DFT results

Within HSE06, Mg1 S2 Zn1 (#216) is found to have a volume per atom of 21.4 Å³ per atom.
Within r2SCAN, a C1 La5 Sn3(11-22) slab (#193) is found to have a surface energy γ of 0.76 J m-2.
Cs1 Ga3 Te3 Th3 (#162) was studied in r2SCAN+rVV10, where its modulus of elasticity in shear equals 22 GPa and its Young's modulus E equals 56 GPa.
Within r2SCAN, the H interstitial (H_i) in Al20 Li2 Mg1 (#139) is found to have a binding energy of an extra hydrogen atom to the host lattice of 0.15 eV, a ΔV on adding one H atom of 1.1 Å³ and a change in total magnetization of the cell upon insertion of one H atom of 0.00 μ_B.
Within HSE06, Al1 C3 N1 Si3 (#31) is found to have a calculated E_gap of 2.26 eV.
an As4 Sc3 Ti1(01-18) slab (#166) was studied in r2SCAN, where its E_ads(H) from r2SCAN equals 0.41 eV.
K2 S1 Se3 Zn1 Zr1 (#6) (elements: metals) was studied in r2SCAN+rVV10, where its lowest E_f (antisite pair) equals 1.75 eV.
Na1 O6 Sr2 (#136) was studied in r2SCAN, where its formation energy equals -1.59 eV per atom.
CaGa2As2 (R-3m) was studied in r2SCAN+rVV10, where its volume per atom equals 22.6 Å³ per atom.
The H interstitial (H_i) in Li2 Nd2 Si3 (#63) was studied in r2SCAN (remark: 4f moments left out), where its binding energy of an extra hydrogen atom to the host lattice equals -0.12 eV, its ΔV on adding one H atom equals 3.0 Å³ and its change in total magnetization of the cell upon insertion of one H atom equals 0.00 μ_B.
Fe2Sb (R-3m) was studied in r2SCAN, where its formation energy equals 0.08 eV per atom.
Within r2SCAN, Al3 Cu1 Sr1 (#107) is found to have a modulus of elasticity in shear of 46 GPa and a Young's modulus E of 112 GPa.
BN (P63/mmc) was studied in r2SCAN, where its density equals 2.21 g/cc and its cohesive energy of the solid equals 6.87 eV per atom. Experimentally, BN (P63/mmc) has a density of 2.29 g/cm³ (hexagonal) and a cohesive energy of 6.6 eV per atom (hexagonal).
Cd on In's site in In3RhO6 (Ia-3) was studied in r2SCAN, against HSE06's band edges, where its acceptor transition level of the dopant relative to the valence-band maximum equals 0.69 eV and its ionization energy of the deepest defect level, measured from the nearer band edge equals 0.69 eV.
Ge1 Li4 Mg2 S8 Si3 Te4 (#1) was studied in r2SCAN, where its density equals 3.11 g/cc, its decomposition energy (negative if stable) equals 60 meV/atom and its cohesive energy of the solid equals 3.67 eV per atom.
Within r2SCAN, a double perovskite Sr2CaWO6(11-2) slab (#14) is found to have a surface energy γ of 1.16 J m-2.